GGA-PBEsol predicts that one Mo atom coadsorbed with 0.25 monolayer of I on Cu(111) (remark: the same calculation in r2SCAN+rVV10 missed its lab check on metal adatoms; the adatom is only metastable, as it can enter the surface; the adatom is metastable, as it's lower once it enters or rearranges the surface; the added element's arrangement is assumed) has an E_ad, free-atom reference (negative for exothermic adsorption) of -4.186 eV.